Computed values

| Formula | Space group | Case | Theory | Remark | Result |
|---|---|---|---|---|---|
| bare tungsten(110) versus amorphous SiO₂, OH coverage 4.1 nm⁻² | - | initial uptake of (cyclopentadienyl)tris(dimethylamido)hafnium after the inhibitor pyrrole (100 Pa; a full layer wherever it stays), gas-phase precursor at a pressure of 10 Pa | transition-state theory on r2SCAN+rVV10 (no better than guessing on published processes) | this method missed its lab check on sticking probabilities; first steps on ideal surfaces, not a film's selectivity; one patch of a glass that a learned potential made; the slab has a lower form; this approach missed its lab check on selectivity; uptake on SiO2 is rough; uptake on W(110) is rough | decadic logarithm of the uptake rate ratio r(W(110))/r(SiO₂) at 150 °C -16.6; decadic logarithm of the uptake rate ratio r(W(110))/r(SiO₂) at 250 °C -15.6; decadic logarithm of the uptake rate ratio r(W(110))/r(SiO₂) at 350 °C -14.8 |
| initially bare Pt(111), after adsorbing 11.2 Cl per nm² | - | reaction 1/2 Cl2(g) → Cl(surface), 0.80 nm² cell | RPBE//r2SCAN+rVV10 | r2SCAN+rVV10 missed its lab check; a rebuilt layer, which a real surface needn't reach; r2SCAN+rVV10's magnetism here may be an artefact | average reaction energy from zero to this coverage -0.68 eV; average reaction energy from 7.5 per nm² to this coverage -0.55 eV |
| bare Cu(111) surface | - | intact adsorbed C2H4, areal coverage of 1.14 per square nanometer | r2SCAN on r2SCAN+rVV10 geometries | - | work function (WF) of the surface with the adsorbed species 4.22 eV |
| amorphous InGaZnO4 (cooled at 270 K/ps) | - | H atom (neighbours Ga at 1.58 Å (which has 3 O); nearest O at 2.78 and 2.79 Å) at an O vacancy holding one H (charge +1; as H on metal; the missing O was bonded to 2 In and 1 Ga; nearest metals Ga at 1.9 Å, In at 2.1 Å, In at 2.5 Å, Ga at 3.5 Å and In at 3.5 Å) | r²SCAN | such values missed their lab check, which had only other elements; a learned potential made the glass | ²H quadrupole coupling constant C_Q 0.071 MHz; asymmetry parameter of the nuclear quadrupole interaction 0.08 |
| aqueous cleavage of the Si-Si bond of SiH2-SiH2 in the ring SiH2(SiH2)4 (a cluster model of amorphous silicon) by F⁻ | - | explicit solvation by 3 further H2O, 1 mol dm⁻³ etchant, by an associative mechanism | PBE0-D3(BJ)/SMD//B3LYP-D4 | this method missed its lab check; no saddle was found, so a constrained structure stands in for it; in ωB97M-V/SMD it lies below a neighboring minimum, so is no barrier from that side | Gibbs free energy of TS2 (Si–Si bond cleavage) relative to the separated reactants at 25 °C 78.8 kJ mol⁻¹; ΔG‡ for Si-O bond formation via TS3 measured from the separated reactants at 25 °C 81.9 kJ mol⁻¹ |
| polar orthorhombic (Pca21) Hf0.5Zr0.5O2 with Gd on 6.25% of the cation sites and Ta on 6.25% of the cation sites | - | stress-free, one quasi-random Hf14Zr14Gd2Ta2O64 cell, uniform polarization reversal through the tetragonal structure | GGA-PBEsol | the same calculation in r2SCAN+rVV10 missed its lab check; probably an upper bound; real films switch at far lower fields | homogeneous-switching coercive field from the path's steepest slope, forward 12.9 MV/cm; ideal coercive field from the steepest point of the switching energy profile, backward 11.9 MV/cm |
| a 4-atom Ru cluster on bare tetragonal W2N(001), of the β-Mo2N type | - | lowest form found, unreacted with the surface | GGA-PBEsol | the same calculation in r2SCAN+rVV10 missed its lab check; rests on an intact structure that is metastable against reacting with the surface; the surface is metastable, as it has a lower form | energy gain per atom on clustering of isolated adatoms (positive if clustering is favorable) 0.21 eV; dissociation energy for loss of one atom as an isolated adatom 0.52 eV; ΔE per atom relative to bulk metal 0.95 eV; per-atom atomisation energy of the adsorbed cluster into gas-phase atoms, leaving the clean slab 6.82 eV; ΔE of fission into supported clusters of size 2 and 2 1.40 eV |
| the gas-phase reaction Mg(acac)2(OMe2) → Mg(acac)2 + Me2O | - | acac: acetylacetonato | CCSD(T)//PBE0-D3(BJ) | not checked against measurements | BDE_298 47.3 kJ mol⁻¹ |
| Zr5AgIn3 | P63/mcm | r2SCAN structure | LAK | - | areal ballistic conductance for transport normal to the (0001) plane 0.609 ×10¹⁵ S/m²; areal ballistic conductance for transport normal to the (10-10) plane 0.283 ×10¹⁵ S/m²; areal ballistic conductance for transport normal to the (11-20) plane 0.282 ×10¹⁵ S/m²; areal ballistic conductance for transport normal to the (10-11) plane 0.511 ×10¹⁵ S/m² |
| Si₄O₅N₂/Si(001) | - | Si dangling bond (backed by three Si, a centre of the Pb family) with added H near the interface, Si side of interface 1, d = 0.9 Å | HISS | one site in one model; a lower structure may be missing; the same calculation in HSE06 missed its lab check | energy of passivation with H₂ molecules as the source or sink of atoms (EF midway between the Si VBM and CBM, negative if exothermic) -0.97 eV |
| CCH₂CHC* → CCHCHC* + H* on Rh(211) | - | - | harmonic transition-state theory on optB88-vdW//rev-vdW-DF2 | the same calculation in rev-vdW-DF2 missed its lab check on barriers | 200 °C forward rate constant, log10(k/s⁻¹) 6.8; 300 °C forward rate constant, log10(k/s⁻¹) 8.0; 400 °C forward rate constant, log10(k/s⁻¹) 8.7; log10 of the reverse rate constant in s⁻¹ at 300 °C, per site at unit coverages 4.5 |
| gaseous Al(iPr)Cl2 | - | name: dichloro(isopropyl)aluminium | ωB97M-V//ωB97X-D3(BJ) | not checked against measurements | adiabatic electron affinity EA_ad 0.79 eV; vertical detachment energy of the anion 1.81 eV |
| clean α-Al₂O₃(0001) surface | - | ordered monolayer of the carboxylic acid C9H18O2 (R-COOH → RCOO* + H*, R = octyl, H* on a surface anion), 3.41 × 10¹⁴ molecules/cm², 2 per cell | rev-vdW-DF2 | this kind of calculation missed its lab check; such changes were mostly too negative | coating-induced work function change Δφ from the vacuum level shift under flat-band conditions -0.78 eV |
| defect complex V_O + 2 H near the heterointerface of an amorphous Al₂O₃ film on amorphous InGa₃Zn₂O₈ | - | 1.2 Å into the a-Al₂O₃ from interface 1 | r²SCAN | one site in one model; a nearby site is lower; a lower state of another sort isn't counted; includes a wider rearrangement of the stack; a lower structure may be missing; the passivant doesn't stay bonded at the defect; its depth differs with its charge; not checked against measurements | E_bind(2 H) referenced to free atoms, positive for binding, at EF = EV of a-InGa₃Zn₂O₈ 8.57 eV; −ΔE for the capture of 2 free H atoms, EF at midgap of a-InGa₃Zn₂O₈ 6.86 eV |
| amorphous SiO2 with 4.1 OH per nm² | - | bis(tert-butylimido)bis(dimethylamido)molybdenum adsorbed on a full inhibitor layer of butylphosphonic acid (bound by BuPO3H2 + OH* → PC4H10O3* + H2O; 3.4 per nm²), 1.45 nm² cell | optB88-vdW//r2SCAN+rVV10 | not checked against measurements; one patch of a glass that a learned potential made; the slab has a lower form | molecular E_ads, negative for exothermic adsorption -1.36 eV |
| *Ti(NH₃)F₃ → *Ti(NH₂)F₃ + *H on the N/Ti-terminated TiN(100) facet | - | - | optB88-vdW//rev-vdW-DF2 | the same calculation in rev-vdW-DF2 missed its lab check | energy barrier for the surface reaction from the adsorbed initial state 0.55 eV |